{"formula": "orthorhombic Ta2AsP", "sg": "Imm2", "xc": "DFT-PBE", "density of states within about 0.2 eV of the Fermi energy [states/eV per atom]": 0.141, "VRH shear modulus G [GPa]": 106.2, "VRH-averaged elastic modulus E [GPa]": 268.7, "Poisson's ratio νH in the Hill approximation": 0.264, "aggregate compressional wave velocity VP [km/s]": 5.348, "transverse sound velocity vt of the polycrystalline aggregate [km/s]": 3.027}
{"formula": "MnP-type nickel monosilicide", "sg": "Pnma", "xc": "DFT-PBE", "density of states within about 0.2 eV of the Fermi energy [states/eV per atom]": 0.245}
{"formula": "trigonal Ag-In compound AgIn2(10-11) surface", "sg": "P-3m1", "case": "5.4 Å thick layer", "xc": "DFT-PBE", "density of states within about 0.2 eV of the Fermi energy [states/eV per atom]": 0.521}
{"formula": "monoclinic Mg-Pd-Zn compound Mg4PdZn(100) surface", "sg": "C2/m", "case": "5.1 Å thick layer", "xc": "DFT-PBE", "density of states within about 0.2 eV of the Fermi energy [states/eV per atom]": 0.500}
{"formula": "trigonal Pb3Si2C3", "sg": "P3m1", "xc": "DFT-r2SCAN", "density of states within about 0.2 eV of the Fermi energy [states/eV per atom]": 0.179}
{"formula": "tetragonal hafnium cobalt nickel silicide HfCoNiSi2(100) surface", "sg": "I-4m2", "case": "3.7 Å thick layer", "xc": "DFT-PBEsol", "density of states within about 0.2 eV of the Fermi energy [states/eV per atom]": 0.567}
{"formula": "nickel(111) surface", "case": "6.0 Å thick layer", "xc": "AM05", "density of states within about 0.2 eV of the Fermi energy [states/eV per atom]": 1.918, "spin polarization near the Fermi level [%]": -82.89, "maximum local spin moment [Bohr magnetons]": 0.686}
{"formula": "hexagonal tantalum tungsten nitride TaW2N3(11-20) surface", "sg": "P-6m2", "case": "5.8 Å thick layer", "xc": "r2SCAN+SOC", "density of states within about 0.2 eV of the Fermi energy [states/eV per atom]": 0.453}
{"formula": "orthorhombic titanium iridium oxide TiIrO4(010) surface", "sg": "Cmmm", "case": "9.7 Å thick layer", "xc": "DFT-PBE", "density of states within about 0.2 eV of the Fermi energy [states/eV per atom]": 0.496}
{"formula": "orthorhombic hafnium zirconium silicide HfZrSi2", "sg": "Pmc21", "xc": "DFT (LDA)", "density of states within about 0.2 eV of the Fermi energy [states/eV per atom]": 0.239}
{"formula": "monoclinic Mn-Fe compound MnFe5(100) surface", "sg": "P2/m", "case": "7.2 Å thick layer", "xc": "DFT-r2SCAN", "density of states within about 0.2 eV of the Fermi energy [states/eV per atom]": 0.758, "spin polarization near the Fermi level [%]": -36.59, "maximum local spin moment [Bohr magnetons]": 2.973}
{"formula": "tetragonal Fe2SeTe", "sg": "P4mm", "case": "free-standing 2D crystal, 4 monolayers", "xc": "rev-vdW-DF2", "density of states within about 0.2 eV of the Fermi energy [states/eV per atom]": 0.744, "spin polarization near the Fermi level [%]": -0.17, "maximum local spin moment [Bohr magnetons]": 1.777}
{"formula": "Ti2SiGe", "sg": "C2/m", "case": "(010) surface, 7.3 Å film", "xc": "r2SCAN+SOC", "density of states within about 0.2 eV of the Fermi energy [states/eV per atom]": 0.679}
{"formula": "niobium(III) nitride", "case": "slab model of the (10-10) surface, ~8 Å thick, outermost Nb replaced by Hf", "xc": "DFT-PBE", "density of states within about 0.2 eV of the Fermi energy [states/eV per atom]": 0.404}
{"formula": "diiridium phosphide", "case": "slab model of the (111) surface, approximately 10 Å thick", "xc": "revPBE", "density of states within about 0.2 eV of the Fermi energy [states/eV per atom]": 0.344}
{"formula": "Al", "sg": "Fm-3m", "case": "(311) surface, 10.9 Å film", "xc": "WC", "density of states within about 0.2 eV of the Fermi energy [states/eV per atom]": 0.440}
{"formula": "monoclinic TiSnSSe3", "sg": "Pm", "xc": "PBE+D3(BJ)", "density of states within about 0.2 eV of the Fermi energy [states/eV per atom]": 0.266, "VRH shear modulus G [GPa]": 16.92, "VRH-averaged elastic modulus E [GPa]": 43.43, "Poisson's ratio νH in the Hill approximation": 0.283}
{"formula": "monoclinic cobalt monoaluminide", "sg": "C2/m", "xc": "DFT-PBE", "density of states within about 0.2 eV of the Fermi energy [states/eV per atom]": 0.640, "Fermi velocity averaged over the Fermi surface [10⁵ m/s]": 2.792, "spin polarization near the Fermi level [%]": -23.74, "maximum local spin moment [Bohr magnetons]": 0.606}
{"formula": "orthorhombic lanthanum manganese silicide LaMnSi2(001) surface", "sg": "Cmcm", "case": "10.0 Å thick layer", "xc": "r2SCAN+rVV10", "density of states within about 0.2 eV of the Fermi energy [states/eV per atom]": 0.439, "spin polarization near the Fermi level [%]": -20.14, "maximum local spin moment [Bohr magnetons]": 3.165}
{"formula": "trigonal platinum diantimonide(10-10) surface", "sg": "P-3m1", "case": "6.9 Å thick layer", "xc": "DFT-PBE", "density of states within about 0.2 eV of the Fermi energy [states/eV per atom]": 0.671}
{"formula": "anti-CdI2-type dititanium monoxide", "xc": "AM05+U", "density of states within about 0.2 eV of the Fermi energy [states/eV per atom]": 0.363, "Fermi velocity averaged over the Fermi surface [10⁵ m/s]": 3.929}
{"formula": "rhombohedral Zr2CN(11-20) surface", "sg": "R-3m", "case": "8.2 Å thick layer", "xc": "DFT-r2SCAN", "density of states within about 0.2 eV of the Fermi energy [states/eV per atom]": 0.297}
{"formula": "orthorhombic titanium molybdenum silicide TiMoSi2", "sg": "Pmn21", "xc": "DFT-r2SCAN", "density of states within about 0.2 eV of the Fermi energy [states/eV per atom]": 0.439}
{"formula": "Co-Ni-Al compound CoNiAl2", "case": "slab model of the (110) surface, ~10 Å thick, outermost Al replaced by In", "xc": "DFT-PBE", "density of states within about 0.2 eV of the Fermi energy [states/eV per atom]": 0.522}